DFT results

Q: What does r2SCAN+rVV10 give for Li5AgHg3Sb4 (P-43m)?
A: The volume per atom is 22.1 Å³/atom.

Q: What does DFT-r2SCAN give for B4 C1 Sc3 (No. 12)?
A: The volume per atom is 10.6 Å³/atom.

Task: estimate the DFT-r2SCAN result for Fe3O4 (ferroferric oxide) (No. 166).
Answer: mass per unit volume 5.26 g/cm^3, cohesive energy (E_coh) 5.26 eV atom⁻¹ and electronic density of states at the Fermi level N(EF) 0.31 per eV per atom
Experimentally, Fe3O4 (rhombic) has a cohesive energy of 4.9518 eV per atom (0 K). Experimentally, Fe3O4 (spinel, Fd-3m) has a density of 5.24 g/cm³ (X-ray density).

Q: What does DFT-r2SCAN give for the (201) surface plane of Th2Se3 (thorium sesquiselenide) (No. 62)?
A: The γ_surf is 0.77 J m⁻².

Task: estimate the r2SCAN+rVV10 result for Se5 Si1 V2 (No. 2).
Answer: mass per unit volume 4.46 g/cm^3, E_hull (compound itself excluded from the hull) 43 meV atom⁻¹, cohesive energy (E_coh) 4.30 eV atom⁻¹ and electronic density of states at the Fermi level N(EF) 0.11 per eV per atom

Q: What does DFT-r2SCAN give for Ag1 Ca2 Fe4 La1 O12 (No. 155)?
A: The mass per unit volume is 5.69 g/cm^3, the cohesive energy (E_coh) is 5.23 eV atom⁻¹ and the electronic density of states at the Fermi level N(EF) is 0.166 per eV per atom.

Task: estimate the G0W0 from r2SCAN (with r2SCAN's spin-orbit coupling added) result for B1 F8 Sb1 (No. 63).
Answer: calculated G0W0+SOC direct band gap 10.01 eV and lowest direct bandgap relative to the fundamental bandgap (one-shot GW with spin-orbit interaction) 0.00 eV

Q: What does r2SCAN+rVV10 give for Ga2Se (gallium(I) selenide) (No. 148)?
A: The volume per atom is 23.2 Å³/atom.

Task: estimate the DFT-r2SCAN result for As1 P1 Sr1 Zn2 (No. 62).
Answer: net magnetization 0.00 Bohr magnetons per atom

Q: What does DFT-r2SCAN give for Ba2 Lu1 O5 (No. 12) (remark: the magnetic order is undecided)?
A: The maximum local moment m_max is 0.30 μB, the saturation magnetic polarisation Js is 0.09 T, the absolute spin polarisation at the Fermi level is 84 % and the energy advantage of parallel spin alignment over the best alternative arrangement is 2 meV per magnetic atom.

Task: estimate the DFT-r2SCAN result for the (211) surface plane of Al1 W3 (No. 223).
Answer: γ_surf 3.17 J m⁻²

Q: What does DFT-HSE06 give for ZnO (P63/mmc)?
A: The calculated direct band gap is 2.50 eV.
Experiment gives ZnO (wurtzite, P63mc) a band gap of 3.37 eV (bulk).

Task: estimate the DFT-r2SCAN result for O4 Ru2 Sr1 (No. 62).
Answer: formation enthalpy -1.59 eV atom⁻¹

Task: estimate the DFT-r2SCAN result for Ga1 O1 Sc1 (No. 129).
Answer: net magnetization 0.00 Bohr magnetons per atom

Q: What does DFT-r2SCAN give for CuGe3 (R-3m)?
A: The volume per atom is 20.0 Å³/atom.

Q: What does DFT-r2SCAN give for As4 Cu1 Ge2 In1 (No. 82)?
A: The formation enthalpy is -0.14 eV atom⁻¹.